Calculated properties

ScAl3Ir2CoNi (Cm) by HSE (remark: doubtful: it includes the strain energy of another functional's geometry) => energy of mixing ΔE_mix (reference states: Sc₄Ir₂CoNi and Al₄Ir₂CoNi, both in space group R3̄m) 9.633 meV/atom